BiNY2(100) surface [P4/nmm], 6.8 Å film
functional: DFT (r2SCAN)
mean distance to the nearest neighbour: 2.477 Å
distance between the film's outermost nuclei: 4.781 Å
shortest distance between two atoms: 2.126 Å

GeInSbTe4 [R3m], neutral Sb-on-Te antisite (Sb_Te) (next to 3 Ge and 3 Sb), 28-atom cell, from the pure elements
functional: DFT (r2SCAN)
remark: doubtful: it includes the strain energy of another functional's geometry
formation energy: 0.7 eV

Cd3STe2 [P3m1]
functional: DFT (r2SCAN)
lattice constant a: 4.477 Å
lattice constant c: 10.98 Å

intermetallic Zn7Al [C2/m], neutral Zn vacancy (V_Zn) (next to 4 Al and 8 Zn), 32-atom cell
functional: WC
density of states within about 0.4 eV of the Fermi level: 0.327 states/eV per atom

bismuth oxytelluride [I4/mmm], Mn dopant on a Bi site (Mn_Bi), 1 in 10
functional: DFT (r2SCAN)
lattice constant a: 3.968 Å
lattice constant c: 12.80 Å
mean distance from the doped site to its 4 nearest neighbours: 1.904 Å
change in volume per atom: -0.922 %

AsB3PSb(010) surface [Cm], 5.1 Å film
functional: HISS+SOC
theoretical smallest direct gap: 0.558 eV

intermetallic NiCu5(11-20) surface [P-3m1], 5.0 Å film
functional: WC
density of states within about 0.2 eV of the Fermi level: 0.600 states/eV per atom
spin polarisation near the Fermi level: -34.83 %
largest spin moment on one atom: 0.494 μB

AlAs2B [P1], S dopant on an As site (S_As) (site 6 of 6), 1 in 24
functional: PBEsol+D3(BJ)
net spin moment of the cell: 0.999 μB
largest spin moment on one atom: 0.099 μB

intermetallic Cu3Pd3Au6In4 [Fmmm]
functional: DFT-PBEsol
formation energy: -0.2 eV/atom

intermetallic Nb2Ru, (001)-oriented film, about 10 Å thick
functional: hybrid DFT (HSE06)
density of states within about 0.2 eV of the Fermi level: 1.188 states/eV per atom

lanthanum cobalt arsenide (LaCoAs2) [P4/nmm], (101) surface plane, 10.9 Å film
functional: DFT (r2SCAN)
remark: doubtful
work function: 4.2 eV

HgS2SeZn2 [P3m1]
functional: Stillinger-Weber (force field)
bulk modulus: 77 GPa